DFT results

According to B3PW91, Rb2ZrBr3Cl3 (Fmm2, no. 42) (remark: doubtful: it includes the strain energy of another functional's geometry) has a formation energy referenced to the Fm-3m phases of Rb2ZrBr6 and Rb2ZrCl6 of 1.284 meV atom⁻¹.